First-principles data

| Crystal | Space group | System | Method | Remark | Electron-phonon coupling constant λ | Electron mean free path (EMFP) at 300 K [nm] |
|---|---|---|---|---|---|---|
| TiNb6In | Pm-3, cubic | - | DFT-r2SCAN | doubtful | 1.100 | 1.322 |
| V2NbSb | Ama2, orthorhombic | in the unit cell of Ti2NbSb | DFT-PBEsol | doubtful | 0.469 | 2.261 |
| Y2GaGe | Amm2, orthorhombic | - | DFT-r2SCAN | - | 0.339 | 5.331 |
| Ti6PtAu | Pm-3, cubic | in the unit cell of Ti6PtIn | DFT-r2SCAN | - | 0.504 | 2.473 |
| Ca2Rh3Pt2B4 | Fmmm | - | DFT-r2SCAN | - | 0.386 | 6.067 |
| AgCuAl2 | Pmm2, orthorhombic | in the unit cell of AgCuZn2 | DFT-PBEsol | - | 0.214 | 22.20 |
| delafossite PdCoO2 | R-3m, rhombohedral | shear strain of +3.6% between the [11-20] and [1-100] directions | DFT-r2SCAN | - | 0.061 | 48.71 |
| Ag3Ga | Pm-3m | - | DFT-r2SCAN | - | 0.530 | 10.10 |
| rutile IrO2 | - | ε_biax = -2.4% in the (110) plane | DFT-r2SCAN | - | 0.171 | 15.77 |
| BaAlIn2Ge | Imm2, orthorhombic | - | DFT-r2SCAN | - | 0.527 | 6.713 |
| NbV2 | Fd-3m, cubic | - | DFT-r2SCAN | doubtful | 1.272 | 1.388 |
| HfNb3C4 | Pm-3m, cubic | - | DFT-r2SCAN | - | 0.934 | 3.609 |